Density, by material and method

tetragonal Nb3Si
- calculated, r²SCAN: 7.49 g/cm³
- calculated, r2SCAN+rVV10: 7.53 g/cm³
- calculated, revTPSS: 7.6 g/cm³
- lab: 7.53 g/cm³ (Ti3P type)
- lab: 7.52 g/cm³ (Ti3P type, from lattice parameters)

KReO4 (I41/a)
- calculated, GGA-PBE: 4.36 g/cm³
- calculated, HSE: 4.5 g/cm³
- calculated, r²SCAN: 4.73 g/cm³
- lab: 4.68 g/cm³ (tetragonal)

CsTiO(AsO4) (Pna21)
- calculated, r²SCAN: 4.49 g/cm³
- calculated, HSE: 4.48 g/cm³
- lab: 4.511 g/cm³ (single crystal)

MgCl2·6H2O (C2/m)
- calculated, r2SCAN+rVV10: 1.67 g/cm³
- calculated, r2SCAN+D3: 1.66 g/cm³
- lab: 1.57 g/cm³ (given as specific gravity)
- lab: 1.56 g/cm³ (bischofite, observed)
- lab: 1.55 g/cm³ (bischofite)

Zn2VO4 (Fd-3m)
- calculated, r²SCAN: 5.513 g/cm³
- lab: 5200 kg/m³, or 5.2 g/cm³

tavorite-type LiFe(SO4)F
- calculated, r2SCAN+U: 3.23 g/cm³
- lab: 3.23 g/cm³ (triclinic)

maricite-type NaMnPO4
- calculated, r2SCAN+U: 3.59 g/cm³
- calculated, r²SCAN: 3.47 g/cm³
- lab: 3.41 g/cm³ (natrophilite, olivine type, measured specific gravity, natural mineral)
- lab: 3.47 g/cm³ (natrophilite, olivine type, calculated from X-ray cell)

Cs3VCl6·4H2O (Immm)
- calculated, r2SCAN+U: 2.7 g/cm³
- lab: 2.74 g/cm³ (single crystal)